Computed values

SrZnS2O8 in P-3m1
functional: DFT-PBEsol
formation energy: -1.88 eV per atom